Computed values

At the HSE06 ΔSCF on r2SCAN+rVV10 geometries level, a Cl atom (in Cl5Si2; bonded to Si; Cl-Si 2.23 Å) of the adsorbed product of the step O-H* + Si2Cl6 → O-Si(SiCl3)Cl2* + HCl (SiCl3 = trichlorosilyl) on hydroxylated monoclinic HfO2 (001) facet with 7.6 μ-OH groups per nm² (0.95 nm⁻² coverage) (remark: its lab check passed, but had no case like this; the product may have lower forms) shows a core-level Cl 2p3/2 binding energy (from the vacuum level of the adsorbate-free surface, calibrated to one measured line) of 203.19 eV.